Calculated properties

Q: What does r2SCAN+rVV10 give for lone Hf atom on a substrate-free h-BN monolayer having a single vacancy at an B site (adsorbed state, relaxed) (remark: this method missed its lab check)?
A: The vertical distance from the sheet midplane is 1.39 Å.

Task: estimate the r2SCAN+rVV10 result for one Ar atom on free-standing graphene with a divacancy whose 4 rim atoms are replaced by N (noncovalently adsorbed).
Answer: distance d from the membrane midplane 2.83 Å, in-plane distance from the defect centre 0.42 Å, Ar Bader charge 0.00 e, d_min(guest Ar–sheet N) 3.41 Å, d_min(guest Ar–sheet C) 3.66 Å and maximum atomic displacement Δr_max within the membrane 0.01 Å

Task: estimate the r2SCAN+rVV10 result for single Sc adatom on free-standing pristine graphene (at the top of the penetration barrier).
Answer: vertical distance from the sheet midplane 0.05 Å, Bader charge on the Sc atom 1.75 e, Hirshfeld atomic spin moment, Sc 0.01 Bohr magnetons, total magnetisation 1 Bohr magnetons, r_min(Sc–C) 2.02 Å and deformation energy of the sheet 13.91 eV

Task: estimate the r2SCAN+rVV10 result for one Na atom on free-standing graphene with a divacancy whose 4 rim atoms are replaced by N and O in turn (where it lands) (remark: this method missed its lab check).
Answer: vertical distance from the sheet midplane 1.28 Å

Q: What does r2SCAN+rVV10 give for single-atom Y on a suspended graphene monolayer with a 21.8° misorientation tilt grain boundary built from pentagons and heptagons (at the top of the penetration barrier)?
A: The vertical distance from the sheet midplane is 0.24 Å, the Bader charge on the Y atom is 1.93 e, the Hirshfeld atomic spin moment, Y is 0.02 Bohr magnetons, the total magnetisation is 1 Bohr magnetons, the r_min(Y–C) is 2.16 Å and the deformation energy of the sheet is 12.47 eV.

Q: What does rev-vdW-DF2 give for single Na atom on freestanding pristine monolayer 1H-NbS2 (at the top of the penetration barrier)?
A: The vertical distance from the sheet midplane is 0.75 Å, the Bader charge on the Na atom is 0.79 e, the Hirshfeld atomic spin moment, Na is 0.00 Bohr magnetons, the total magnetisation is 0 Bohr magnetons, the r_min(Na–S) is 2.43 Å and the r_min(Na–Nb) is 2.83 Å.

Q: What does r2SCAN+rVV10 give for isolated Hf atom on a suspended pristine GaS monolayer (adsorbed state, relaxed) (remark: this method missed its lab check)?
A: The vertical distance from the sheet midplane is 4.19 Å.

Q: What does r2SCAN+rVV10 give for one Fe atom on free-standing monolayer 1H-MoS2 with a 21.8° tilt boundary of pentagons and heptagons, with Mo-Mo bonds (where it lands) (remark: this method missed its lab check)?
A: The vertical distance from the sheet midplane is 1.40 Å.

Task: estimate the r2SCAN+rVV10 result for one Fe adatom on free-standing monolayer h-BN with a tetravacancy (one N and its three neighbours removed) whose 6 rim atoms each hold one H (at the top of the penetration barrier).
Answer: vertical distance from the sheet midplane 0.00 Å, Bader charge on the Fe atom 0.21 e, Hirshfeld atomic spin moment, Fe 3.45 Bohr magnetons, total magnetisation 4 Bohr magnetons, r_min(Fe–N) 2.11 Å and deformation energy of the sheet 0.79 eV

Task: estimate the r2SCAN+rVV10 result for one Mo atom on suspended single-layer 1H-WSe2 with two adjacent Se2 double vacancies, each an empty column (at the top of the penetration barrier).
Answer: vertical distance from the sheet midplane 0.57 Å, Bader charge on the Mo atom 0.27 e, Hirshfeld atomic spin moment, Mo 0.00 Bohr magnetons, total magnetisation 0 Bohr magnetons, r_min(Mo–W) 2.35 Å and r_min(Mo–Se) 2.69 Å

Q: What does r2SCAN+rVV10 give for isolated Ru atom on a suspended pristine 1T-PtS2 monolayer (at the top of the penetration barrier)?
A: The vertical distance from the sheet midplane is 0.49 Å, the Bader charge on the Ru atom is 0.73 e, the Hirshfeld atomic spin moment, Ru is 0.00 Bohr magnetons, the total magnetisation is 0 Bohr magnetons, the r_min(Ru–S) is 2.16 Å and the r_min(Ru–Pt) is 2.55 Å.

Task: estimate the rev-vdW-DF2 result for one tungsten atom on an unsupported 1H-NbS2 monolayer with a pair of sulfur vacancies stacked directly above one another in the two faces (at the top of the penetration barrier).
Answer: vertical distance from the sheet midplane 0.05 Å, Bader charge on the W atom 0.32 e, Hirshfeld atomic spin moment, W 0.00 Bohr magnetons, total magnetisation 0 Bohr magnetons, r_min(W–S) 2.41 Å and r_min(W–Nb) 2.49 Å